Simulation summary

DFT-LDA run on D022 TaNi3 [I4/mmm] finished: electronic density of states near the Fermi level (within about 0.2 eV) = 0.359 states/eV per atom, Fermi-surface average of vF = 4.530 10⁵ m/s